Al3 B1 Ga1 P5 [R3m, no. 160], ε_biax = -1% in the (0001) plane | DD-PBE0 | computed smallest direct gap 1.703 eV
Ge1 N2 O1 Si1 [Cm, no. 8], ε_biax = +1.5% in the (001) plane | PBEsol | computed smallest direct gap 3.644 eV